First-principles data

At the MACE-MPA-0 (machine-learned potential) level, ordered AlAs₀.₅Sb₀.₅ (P4̄m2) shows an elastic constant C44 of 38.31 GPa, a Poisson's ratio (Hill average) of 0.297, a Vickers hardness (empirical estimate) of 4.272 GPa, a longitudinal speed of sound in a polycrystal of 4.983 km/s, a transverse speed of sound in a polycrystal of 2.677 km/s and an elastic Debye temperature of 299.0 K.